Task: estimate the r²SCAN result for CaAu2 [Imma].
Answer: electrons per atom (filled shells, Au 5d) 9.8 and band centre from the Fermi level (filled shells, Au 5d) -4.52 eV

Task: estimate the r²SCAN result for Ba₂MgGa₄Ge₃ [P4̄m2, No. 115].
Answer: electrons per atom (filled shells, Ba 5p) 5.9, band centre from the Fermi level (filled shells, Ba 5p) -14.06 eV, electrons per atom (filled shells, Ga 4s) 1.3, band centre from the Fermi level (filled shells, Ga 4s) -6.24 eV, electrons per atom (filled shells, Ga 4p) 2.4 and band centre from the Fermi level (filled shells, Ga 4p) -3.35 eV

Task: estimate the r²SCAN result for LaNi₂B₂C [I4/mmm, No. 139].
Answer: electrons per atom (filled shells, La 5d) 2.0, band centre from the Fermi level (filled shells, La 5d) -3.70 eV, electrons per atom (filled shells, La 4f) 0.2, band centre from the Fermi level (filled shells, La 4f) -2.38 eV, electrons per atom (filled shells, Ni 3d) 8.8 and band centre from the Fermi level (filled shells, Ni 3d) -2.23 eV

Q: What does r2SCAN+U give for Ac₂ScMoO₆ [P2₁/c, No. 14]?
A: The electrons per atom (filled shells, Mo 4d) is 4.0, the band centre from the valence band top (filled shells, Mo 4d) is -2.78 eV, the electrons per atom (filled shells, O 2p) is 4.8 and the band centre from the valence band top (filled shells, O 2p) is -3.48 eV.

Q: What does r²SCAN give for LaAu₁₁Zn [C2/m, No. 12]?
A: The electrons per atom (filled shells, Zn 3d) is 10 and the band centre from the Fermi level (filled shells, Zn 3d) is -7.76 eV.

Task: estimate the r²SCAN result for BiAlO₃ [C2/c, No. 15].
Answer: electrons per atom (filled shells, O 2p) 5.1 and band centre from the valence band top (filled shells, O 2p) -2.73 eV

Task: estimate the r2SCAN+rVV10 result for Sr₂NiIrGe₂ [Ibam, No. 72].
Answer: electrons per atom (filled shells, Ni 3d) 8.9, band centre from the Fermi level (filled shells, Ni 3d) -2.07 eV, electrons per atom (filled shells, Ir 5d) 8.2, band centre from the Fermi level (filled shells, Ir 5d) -3.22 eV, electrons per atom (filled shells, Ge 4s) 1.6 and band centre from the Fermi level (filled shells, Ge 4s) -8.87 eV

Task: estimate the r2SCAN+rVV10 result for RaGa₂Se₄ [Cccm, No. 66].
Answer: electrons per atom (filled shells, Ga 4s) 1.0, band centre from the valence band top (filled shells, Ga 4s) -6.50 eV, electrons per atom (filled shells, Ga 4p) 1.7, electrons per atom (filled shells, Se 4p) 4.7 and band centre from the valence band top (filled shells, Se 4p) -1.66 eV